DFT results

Calculations on a recoiling C atom in C (space group Fd-3m) (bonded to 4 C, 184-atom cell at 0 K, kicked along [0.69 1 -0.38], 54° from pointing at a bonded neighbour, on a line that passes 0.8 Å from the C atom 4.3 Å ahead, one trajectory after a recoil of 46.9 eV) with HSE06 on r2SCAN geometries (remark: not checked against measurements; run without spin, though a magnetic state lies lower) yield an excess energy of the relaxed damaged cell over the undamaged cell of 19.66 eV.

With r²SCAN, we obtain for substitutional F at the O site in low-density amorphous InGaZnO4 (ρ = 4.75 g/cm³) (charge -1, as a fluoride ion, with two electrons trapped near it, with F bonded to Ga at 1.87 Å, In at 2.24 Å) (remark: a learned potential made the glass) a maximum harmonic wavenumber ν̃_max of the defect atoms, host held fixed of 447 cm-1 and a Bader charge q_Bader of that F of -0.79 e.

Calculations on the reaction CHCHCHCCCHO* + O* → CHCHCHCCCO* + OH* on the Ru(10-11) surface with rev-vdW-DF2 (remark: this method missed its lab check) yield an activation energy E_a (reference: reactants adsorbed separately) of 1.92 eV.

With PBEsol ΔSCF on r2SCAN+rVV10 geometries, we obtain for an N atom (bonded to 2 C and Hf, and to Si of the surface; one of 2 alike) of intact adsorbed HfCp(NMe2)3 on amorphous SiO2 after drying, with 1.4 free OH/nm² and exposed, strained Si centers (coverage 0.69 per nm²) (remark: not checked against measurements; one small patch, and a learned potential made the glass; the surface is metastable, as it has a lower form; partly dissociated, with a bond stretched by over 18%) a N 1s core-level shift relative to N bonded to 2 C and one Hf in gas-phase CpHf(NMe2)3 of 1.90 eV.

With LC-ωPBE-D3(BJ)/SMD//B3LYP-D4, we obtain for the cleavage of the Si–O bond by H2SO4 in water for the SiF3-OSi(OH)3 cluster model of SiO2 (3 further explicit waters, etchant at 1 mol/L, its parts already together, associative path) (remark: this method missed its lab check) a G(reactant complex) − G(separated reactants) at 25 °C of 13.7 kJ mol⁻¹, a ΔG(INT1, adduct) at 25 °C relative to separated reactants of 21.0 kJ mol⁻¹, a Gibbs energy at 25 °C of the second transition state, where the silicon–oxygen bond forms, referenced to infinitely separated reactants of 55.9 kJ mol⁻¹, a G(INT2, adduct) − G(separated reactants) at 25 °C of 41.2 kJ mol⁻¹, a relative Gibbs energy of intermediate 3 (adduct, 25 °C, separated reactants = 0) of 48.3 kJ mol⁻¹ and a free energy of the Si–O bond-breaking transition state TS4 relative to the isolated reactants at 25 °C of 60.6 kJ mol⁻¹.

Calculations on the reaction Si-C + NH3 → Si-NH2 + H-C of one molecule with one Si-C bond in amorphous Si40O40N18C10H14 cell representing SiOCN with 11 at.% H (at one 1.84 Å bond picked as typical, with the attacked Si bonded to 1 O and 3 C, and the leaving C to 2 H and 2 Si at angles of 105°, 109° and 114° to the bond) with rev-vdW-DF2 on r2SCAN+rVV10 geometries (remark: the same calculation in r2SCAN+rVV10 missed its lab check on reaction energies; the glass is a bond-switching model) yield a ΔE_rxn (vs. free molecule + empty glass, negative = favourable) of 0.48 eV.

Calculations on the reaction HfCp(NMe2)3 → C11H22HfN3* + H* (by C-H scission; HfCp(NMe2)3 = (cyclopentadienyl)tris(dimethylamido)hafnium) at a full inhibitor layer of 1,2,4-triazole (bound by triazole → C2H3N3*; 2.7 per nm²) on bare W(110) (1.48 nm² cell, gas at 10 Pa) with transition-state theory on rev-vdW-DF2//r2SCAN+rVV10 (remark: not checked against measurements; with estimated vibrations) yield an Arrhenius parameter E_a for the rate constant from the adsorbed state at 250 °C of 0.68 eV, a lg(k/s⁻¹) for the reaction starting from the adsorbed state, 250 °C of 1.6 and a log10 of the reaction probability per surface collision at 250 °C of -8.2.

Calculations on the close-packed step with a square microfacet (A-step) on the N termination of the (111) surface of TiN (space group Fm-3m, #225) (unreconstructed, one layer high, from the vicinal (223) surface with terraces 12.0 Å wide, second lowest-energy edge termination in PBEsol at midway chemical potentials, whose least coordinated atom is Ti with 3 neighbours, with 1.3 fewer N atoms per period than the crystal and its terraces would have) with r2SCAN+rVV10 on rescaled PBEsol geometries (remark: run without spin, though a magnetic state lies lower; such dipoles came out smaller than the few measured ones) yield a step-induced dipole moment μ per edge repeat (μ > 0 lowers the work function) of 2.184 D.

Calculations on an extra Mo atom in amorphous Zr2Al2O7 (charge +3, Fermi level at mid-gap, mean over cells' lowest sites) with DD-PBE0 on r2SCAN geometries (remark: not checked against measurements; a learned potential made the glass) yield a solution energy referenced to the isolated Mo atom of -5.39 eV.

With r2SCAN+rVV10//PBE0-D3(BJ), we obtain for the gas-phase reaction dmbd → CH3C(CH2)CCH2 + CH3 (dmbd: 2,3-dimethylbutadiene) a heat of reaction, ΔH, at 298 K of 344.2 kJ mol⁻¹.

With DD-r2SCAN, we obtain for the (V_O + Si_Al) complex in theta-Al2O3 (space group C2/m, #12) (in its lowest form at each charge) (remark: not checked against measurements) a relaxation volume for q = +1, E_F at the VBM of -3.2 Å³, a charge-state +1 relaxation volume, Fermi level pinned to the conduction band edge of 4.1 Å³, a gradient of formation energy against tensile biaxial strain, (001) plane, charge +1, p-type limit (E_F at VBM) of 70 meV/% and a formation energy strain slope, uniaxial tension ∥ [100], q = +1, E_F − E_VBM = 0 of -56 meV/%.

Calculations on P at the fcc Ir Σ7 (321)[-111] symmetric tilt GB (substituting on the most compressed Ir site, one solute atom per 0.83 nm²) with r²SCAN (remark: this method missed its lab check) yield a segregation energy relative to a substitutional site in bulk Ir (negative = favorable segregation) of -0.33 eV.